CoMnV2As2 (R3m) was studied in MACE-MPA-0 (machine-learned potential), where its single-crystal elastic constant C44 equals 51.83 GPa.
Within SevenNet-l3i5 (machine-learned potential), ZnCdMg2O4 (P4mm) is found to have a single-crystal elastic constant C44 of 58.38 GPa, a polycrystalline Poisson's ratio ν (Hill average) of 0.339, a longitudinal sound velocity vl (polycrystalline) of 5.923 km s⁻¹, a transverse elastic wave velocity in the polycrystal of 2.926 km s⁻¹ and a Debye characteristic temperature from elastic data of 439.1 K.
rock-salt ScBi (Fm-3m) was studied in PBE, where its single-crystal elastic constant C44 equals 20.70 GPa.
Within PET-MAD-S 1.6 (machine-learned potential), AlYIn2N4 (I-42m) is found to have a single-crystal elastic constant C44 of 86.18 GPa, a polycrystalline Poisson's ratio ν (Hill average) of 0.339, a longitudinal sound velocity vl (polycrystalline) of 6.079 km s⁻¹, a transverse elastic wave velocity in the polycrystal of 3.004 km s⁻¹ and a Debye characteristic temperature from elastic data of 409.9 K.
Within MACE-MPA-0 (machine-learned potential), TiNb2N3 (I4/mmm) is found to have a single-crystal elastic constant C44 of 74.95 GPa, a polycrystalline Poisson's ratio ν (Hill average) of 0.327, a longitudinal sound velocity vl (polycrystalline) of 7.717 km s⁻¹, a transverse elastic wave velocity in the polycrystal of 3.917 km s⁻¹ and a Debye characteristic temperature from elastic data of 597.4 K.
AlGaCu2O4 (P-3m1) was studied in MACE-MPA-0 (machine-learned potential), where its single-crystal elastic constant C44 equals 35.17 GPa, its polycrystalline Poisson's ratio ν (Hill average) equals 0.314, its longitudinal sound velocity vl (polycrystalline) equals 6.562 km s⁻¹, its transverse elastic wave velocity in the polycrystal equals 3.418 km s⁻¹ and its Debye characteristic temperature from elastic data equals 514.1 K.
Within PET-OMat-S+D3(BJ) (machine-learned potential), CdHg3I8 (P-42m) is found to have a single-crystal elastic constant C44 of 7.58 GPa.
TlCo3N (Pm-3m) was studied in PBE, where its single-crystal elastic constant C44 equals 81.07 GPa, its largest single-site spin moment (m_max) equals 0.989 μ_B, its polycrystalline Poisson's ratio ν (Hill average) equals 0.310, its longitudinal sound velocity vl (polycrystalline) equals 5.133 km s⁻¹, its transverse elastic wave velocity in the polycrystal equals 2.694 km s⁻¹ and its Debye characteristic temperature from elastic data equals 394.8 K.
Within PET-OMat-S (machine-learned potential), VTaHfC2 (R3m) is found to have a single-crystal elastic constant C44 of 123.0 GPa, a polycrystalline Poisson's ratio ν (Hill average) of 0.249, a longitudinal sound velocity vl (polycrystalline) of 5.858 km s⁻¹, a transverse elastic wave velocity in the polycrystal of 3.385 km s⁻¹ and a Debye characteristic temperature from elastic data of 480.3 K.
wurtzite InSb (P63mc) was studied in r2SCAN, where its single-crystal elastic constant C44 equals 17.05 GPa, its polycrystalline Poisson's ratio ν (Hill average) equals 0.282, its empirical Vickers hardness estimate equals 3.247 GPa, its longitudinal sound velocity vl (polycrystalline) equals 3.561 km s⁻¹, its transverse elastic wave velocity in the polycrystal equals 1.964 km s⁻¹ and its Debye characteristic temperature from elastic data equals 198.8 K. In experiments on InSb (F-43m), the microindentation hardness is 220 kgf/mm², or 2.16 GPa, the longitudinal speed of sound is 3.59 km/s (293 K) and the transverse speed of sound is 1.91 km/s (293 K). In experiments on InSb (sphalerite, F-43m), the Poisson's ratio is 0.27. In experiments on InSb (zinc blende, F-43m), the Debye temperature is 206 K (average value).
Sc4IrPtGa2 (R-3m) was studied in PET-OMat-S (machine-learned potential), where its single-crystal elastic constant C44 equals 33.82 GPa.
Within MACE-MPA-0 (machine-learned potential), NbScN2Cl2 (P-6m2) is found to have a single-crystal elastic constant C44 of 3.91 GPa.
CrWNbSi6 (I4mm) was studied in PET-OMat-S (machine-learned potential), where its single-crystal elastic constant C44 equals 167.5 GPa, its polycrystalline Poisson's ratio ν (Hill average) equals 0.198, its longitudinal sound velocity vl (polycrystalline) equals 7.451 km s⁻¹, its transverse elastic wave velocity in the polycrystal equals 4.572 km s⁻¹ and its Debye characteristic temperature from elastic data equals 630.8 K.
SrCaO2 (R-3m) was studied in MACE-MPA-0 (machine-learned potential), where its single-crystal elastic constant C44 equals 62.65 GPa.
In4Se3S (P3m1) was studied in PET-OMat-S+D3(BJ) (machine-learned potential), where its single-crystal elastic constant C44 equals 9.52 GPa.
fcc platinum was studied in PBE, where its single-crystal elastic constant C44 equals 65.58 GPa. Experimentally, it has a C44 of 76.5 GPa (single crystal, 300 K).